Simulation summary

tetragonal Sr₈Bi₄OF₂ [#139] / r2SCAN+rVV10 / shear modulus 28.3 GPa / Young's modulus 69.8 GPa / Poisson ratio 0.23 / density 5.95 g/cm³ / hydrostatic bulk modulus 43.3 GPa / universal anisotropy index 0.27
La5Cu2Sb [I4/mcm] / DFT (r2SCAN) / electrons per atom (filled shells, La 5d) 2.3 / band centre from the Fermi level (filled shells, La 5d) -1.50 eV / electrons per atom (filled shells, La 4f) 0.1 / band centre from the Fermi level (filled shells, La 4f) -1.31 eV / electrons per atom (filled shells, Cu 3d) 9.6 / band centre from the Fermi level (filled shells, Cu 3d) -3.12 eV
rhombohedral KSr₃IrO₆ [#167] / DFT (r2SCAN) / nearest neighbours (Ir–O) 2.00 Å / nearest neighbours (Sr–O) 2.56 Å / nearest neighbours (K–O) 2.57 Å
orthorhombic ScHf₂Zn₂ [#63] / DFT (r2SCAN) / permittivity at 633 nm (ε1) 3.4 / permittivity at 633 nm (ε2) 23
monoclinic Y₄Si₂C [#12] / hybrid DFT (HSE06) / sizes of the largest moments within atomic spheres (Y) 0.14 μB
hexagonal HfZrNi₄In₂ [#187] / DFT (r2SCAN) / wavelength (dip in reflectance) 620 nm / reflectance (dip in reflectance) 38 %
monoclinic Rb₄Zr₃Te₁₆ [#15] / r2SCAN+rVV10 / electrons per atom (filled shells, Te 5p) 4.3 / band centre from the valence band top (filled shells, Te 5p) -2.28 eV
haidingerite (CaHAsO₄·H₂O) / r2SCAN+rVV10 / mean electron mass 0.52 m_e
monoclinic Sr₅Cr₂N₆ [#15] / DFT (r2SCAN) / mean electron mass 0.74 m_e
monoclinic Y₄SiPSe₂ [#10] / DFT (r2SCAN) / elastic constant (C46) 17.5 GPa
hexagonal Sc₄AuC₂As [#187] / DFT (r2SCAN) / permittivity at 633 nm (ε1) 14 / permittivity at 633 nm (ε2) 21
pyrophanite (MnTiO3) [R-3] / hybrid DFT (HSE06) / computed least direct gap 3.64 eV